Simulation summary

Within r2SCAN+rVV10, InCp adsorbed on fluorinated bixbyite In2O3(111), with 10.1 F per nm² (undissociated, 0.56 molecules/nm²) (remark: one of several forms of this termination; a bond of the surface opens) is found to have a shortest bond length between adsorbate In and surface In of 2.70 Å, a shortest bond from adsorbate In to surface F of 2.15 Å, a largest change in indium-carbon bond length on adsorption of 0.426 Å and a largest adsorption-induced change in C-C bond length of 0.037 Å.